First-principles data

Crystal, Case, Method, Remark, Initial-state Zn 1s binding-energy shift (relative to its element's mean in the defect-free film) [eV], Initial-state Zn 1s binding-energy shift (relative to the same atom without the defect) [eV]
low-density a-InGaZnO4 model with ρ = 5.24 g·cm⁻³, "Zn atom (bonded to 4 O; 3.97 Å from the defect) at an O vacancy (charge 0; the missing O was bonded to 2 Ga and 1 Zn; nearest metals Ga at 1.5 Å, Ga at 1.6 Å, Zn at 1.9 Å, Zn at 3.1 Å and Ga at 3.7 Å)", DFT-r2SCAN, not checked against measurements; a learned potential made the glass; with the core hole its sign may differ, -0.05, 0.29